Calculated properties

Crystal, Space group, Case, Functional, Result
C, -, "sheet, -1.6% biaxial strain in its plane", LCBOP (force field), "strain energy 18.07 meV/atom; average in-plane stress σ2D (+ tensile, − compressive) -7.251 N/m"
HfZrO3Te, -, "2D sheet, ε = +2% along the shortest lattice translation, zero transverse strain", DFT (PBE), "strain energy 3.588 meV/atom; σ2D (uniaxial, tensile positive) 2.722 N/m"
PtS2, "P-3m1, no. 164", "ε_[1-100] = -1.6%, uniaxial", PBE+D3(BJ), strain energy 2.390 meV/atom; uniaxial stress σ (positive in tension) -2.729 GPa
GaI3O9, "P63, no. 173", +1.2% (0001) biaxial strain, CHGNet 0.3.0 (machine-learned potential), strain energy 0.722 meV/atom; direction-averaged in-plane stress σip (positive for tension) 0.646 GPa